Calculated properties

crystal & space group & functional & mean atomic volume [Å3/atom] \\
\hline
Cu₂HgS₂SeSnTe & Cm, #8 & PET-OMAD-S (machine-learned potential) & 23.6 \\
Sr$_2$ZrPbO$_6$ & C2/m & GGA-PBEsol & 14.2 \\